First-principles data

We ran DFT-r2SCAN on Y₄Zr₃O₁₂ (yttrium zirconium oxide) in P1̄ and found that its B/G is 2.19, its longitudinal elastic wave velocity (vl) is 7.10 km s⁻¹, its transverse sound velocity is 3.78 km s⁻¹, its average sound velocity is 4.23 km s⁻¹, its TD is 533 K and its κ_min is 1.5 W m-1 K-1.
When BaAu₃Ga₂ intermetallic in Cmcm is calculated with DFT-r2SCAN, the free-carrier plasma energy without interband screening is 3.61 eV, the minimum principal-axis bare plasma energy ħω_p,min is 2.87 eV, the lowest plasmon frequency is 9.68 eV, the quasi-static Q_LSPR (−ε1/ε2) at 633 nm is 0.17, the opaque-surface solar absorptance α_sol is 39 % and the luminous transmittance of a 10 nm thick film is 27 %.
We ran r2SCAN+rVV10 on C₁₃H₁₄O₃ in P1̄ and found that its electron DOS effective mass is 4.2 m₀, its Nc at 300 K is 2.2e+20 per cm³, its splitting between the lowest and second-lowest conduction bands is 0.35 eV, its hole effective mass is 32 m₀, its valence band DOS mass is 17 m₀ and its valence-band effective DOS at 300 K is 1.7e+21 per cm³.
When V₃Ca₅O₁₂F in P1̄ is calculated with DFT-r2SCAN, the ΔE(VB1–VB2) is 0.00 eV.
We ran r2SCAN with spin–orbit coupling on Te in P6₃mc and found that its spin-orbit-induced spin splitting in the valence band is 50 meV, its valence-band linear Rashba/Dresselhaus spin-splitting coefficient is 0.88 eV Å and its spin splitting ΔCB is 16 meV.
When C₁₄H₈Cl₂CuO₄ in P2₁/c is calculated with r2SCAN+rVV10, the formation energy is -0.24 eV per atom.
When C26H36Al2Cl6N2 in P-1 is calculated with r2SCAN+rVV10, the average QTAIM atomic volume of N is 12.2 Å³, the average QTAIM atomic volume of H is 6.7 Å³, the average QTAIM atomic volume of Al is 4.4 Å³, the average QTAIM atomic volume of C is 9.4 Å³ and the average QTAIM atomic volume of Cl is 34.8 Å³.
When MgIr₂In₄ intermetallic in R3̄m is calculated with DFT-r2SCAN, the DOS at the Fermi level is 0.42 per eV per atom.
We ran r2SCAN+rVV10 on MgAsSe₃ in R3̄ and found that its theoretical band-gap energy is 1.75 eV.
We ran DFT-r2SCAN on MgCu4ZnIn2 in P4/mmm and found that its ωp is 7.67 eV, its Fermi velocity vF (rms) is 13.5 ×10⁵ m/s, its resistivity–mean free path product (ρλ) is 11.5 ×10⁻¹⁶ Ω m², its smallest principal plasma frequency is 7.20 eV, its ħω_p (max) is 7.90 eV and its ρ0λ along the best axis is 10.8 ×10⁻¹⁶ Ω m².
We ran DFT-r2SCAN on Ba₂Mg₄Ga₃Al intermetallic in P4̄m2 and found that its formation energy is -0.26 eV per atom.
We ran DFT-r2SCAN on Ba₂CaPd intermetallic in Pnna and found that its Ba-site Vzz is 4.36 ×10²¹ V/m², its electric field gradient asymmetry η at the barium nucleus is 0.24, its magnitude of the Ba quadrupole coupling constant is 24.9 MHz, its highest pure quadrupole resonance frequency of barium is 12.6 MHz, its Ca-site Vzz is -3.12 ×10²¹ V/m² and its electric field gradient asymmetry η at the calcium nucleus is 0.14.